1. NbPtS2Se2 (space group Pm, no. 6), sheet, 5 layers: HSEsol calculated band gap 0.0 eV
2. SrLaAsS (space group R3m, no. 160), (11-20) surface plane, 6.5 Å film: r2SCAN meta-GGA ionization energy 3.5 eV
3. MgAg2GeO4 (space group I-4), Ga substituting for Mg, 1 in 4: GGA-PBEsol substitution energy 1.7 eV
4. Y2Pt (space group Pnma), (001) surface, 4.4 Å film: r2SCAN meta-GGA mean distance to the nearest neighbour 2.700 Å, distance between the film's outermost nuclei 2.456 Å, shortest distance between two atoms 2.700 Å
5. Mg-Rh-Au compound Mg2RhAu (space group Fm-3m, no. 225): DFT-LDA (remark: doubtful: it includes the strain energy of another functional's geometry) energy of formation -0.5 eV/atom
6. Sr2Pd4As3 (strontium palladium arsenide) (space group I-4m2, no. 119), (100) surface plane, 8.5 Å film: r2SCAN meta-GGA surface energy 1.1 J/m2
7. Mg-Sc-Pd-Pt compound MgScPd5Pt (space group I212121, no. 24): HSE06 hybrid DFT volume 16 Å³/atom
8. Sn2Si2CGe3 (space group Cmm2), neutral Si vacancy (next to 1 C), 32-atom cell, from the pure elements: GGA-PBEsol defect formation energy 2.6 eV
9. CaMn2I6 (calcium manganese iodide) (space group P-31m, no. 162), point defect S_I, 1 in 18: vdW-DF-C09 (remark: doubtful: it includes the strain energy of another functional's geometry) substitution energy 1.0 eV
10. ordered Hf0.75Zr2.25O (space group R32, no. 155): N12 density of states within about 0.4 eV of the Fermi level 0.633 states/eV per atom
11. La4Pt3AuGe8 (lanthanum platinum gold germanide) (space group Cm, no. 8): r2SCAN meta-GGA mean distance from Pt to its 5 nearest neighbours 2.516 Å, mean distance from Au to its 5 nearest neighbours 2.607 Å
12. MgIr8 (space group I4/mmm): SevenNet-0 (machine-learned potential) lowest optical phonon at the zone centre (negative if imaginary) 23.99 cm⁻¹
13. Sc-W-Cr compound ScWCr4 (space group F-43m, no. 216), neutral point defect Sc_Cr, 24-atom cell: r2SCAN-L density of states within about 0.4 eV of the Fermi level 0.647 states/eV per atom
14. Ba2ScSnO6 (barium scandium tin oxide) (space group Fm-3m, no. 225), neutral point defect H_i, 30-atom cell, from the pure elements: r2SCAN meta-GGA defect formation energy -1.9 eV
15. VBiO3 (vanadium bismuth oxide) (space group Pnma, no. 62), (100) surface plane, 11.2 Å film: r2SCAN+rVV10 surface energy 1.2 J/m2
16. ordered Sr0.8Ca0.2O (space group I4/m, no. 87), (110) surface plane, 5.6 Å film: HSE06 hybrid DFT ionization energy 4.1 eV
17. MgPd2As (magnesium palladium arsenide), (001) film, about 8 Å thick (on the ordered crystal's own axes), with Zn for the outermost Mg: GGA-PBEsol mean distance to the nearest neighbour 2.514 Å, height between the outermost atoms 7.316 Å, distance from a replaced site to the nearest atom of the rest of the film 2.624 Å
18. In3Ga3P4Sb2 (space group P1, no. 1), neutral point defect Sb_Ga (next to 1 In, 1 P and 2 Sb), 36-atom cell: r2SCAN meta-GGA density of states within about 0.4 eV of the Fermi level 0.062 states/eV per atom
19. PbBi3Fe3TiO12 (space group P1, no. 1): r2SCAN meta-GGA (remark: not the ground state) largest spin moment on one atom 3.856 μB
20. Y-Zn-Ga compound Y3ZnGa2 (space group P-3m1, no. 164): GGA-PBEsol volume 22 Å³/atom
21. Sn7Ge3Si4 (space group Cm, no. 8): GGA-PBEsol density of states within about 0.4 eV of the Fermi level 0.198 states/eV per atom
22. ordered Zr0.5Ti0.5Te2 (space group P2/m, no. 10), neutral point defect Zr_Ti, 24-atom cell: DFT-LDA density of states within about 0.4 eV of the Fermi level 0.422 states/eV per atom
23. TiSnSe4 (titanium tin selenide) (space group P2/c, no. 13): HSE06+D3 calculated smallest direct gap 0.770 eV
24. ordered W1.5Mo1.5Al (space group Pmm2, no. 25), point defect Hf_W (site 1 of 2), 1 in 12: r2SCAN meta-GGA density of states within about 0.4 eV of the Fermi level 0.377 states/eV per atom
25. CsTl2NbTe4 (cesium thallium niobium telluride) (space group I-42m, no. 121): DFT-LDA (remark: doubtful) hole mass (harmonic mean over directions) 0.539 m_e
26. HfTi2Se6 (hafnium titanium selenide) (space group P-31m, no. 162), sheet, 1 layer: vdW-DF3-opt1 calculated band gap 0.0 eV
27. W-Pd-Zn compound WPd9Zn2 (space group P4/mmm, no. 123), point defect Au_Pd (site 3 of 4), 2.78% Au: r2SCAN meta-GGA density of states within about 0.4 eV of the Fermi level 0.593 states/eV per atom
28. ordered K0.5Li0.5CuCl2 (space group I222, no. 23), (001) surface plane, 8.0 Å film: HISS calculated band gap 4.8 eV
29. Au3In4Sn2 (space group I-4m2): r2SCAN meta-GGA (remark: doubtful) density of states within about 0.4 eV of the Fermi level 0.348 states/eV per atom
30. bismuth bromide (space group R-3, no. 148): DFT-LDA bulk modulus 16 GPa
31. lautite (CuAsS), (110) surface plane, 7.1 Å film: vdW-DF3-opt2 work function 5.0 eV
32. Mg-Hf-Ti-Pd compound Mg3HfTi2Pd6 (space group Cmmm, no. 65): r2SCAN-L volume 17 Å³/atom